Calculated properties

Compound  Symmetry  Case  Functional  Remark  Result
AgP2BiS6  -  sheet  r2SCAN  doubtful  ionization potential 6.47 eV
YBi2FeO6  R3  -  PBE0  -  net spin moment 0.50 μ_B/atom